Calculated properties

- Ir in Fm-3m, jump of one solute Co atom into a neighboring Ir vacancy, 2.72 Å jump with fractional vector 0, 0.5, 0.5: r2SCAN + a wind-force scattering model (remark: this method missed its lab check; the saddle point is unconfirmed; rough, as its electronic state may switch along the path; its sign is often wrong in transition metals) electron-wind coefficient K, the wind's effective charge times the resistivity (negative if pushed along the electron flow) (current along the jump) 40 μΩ cm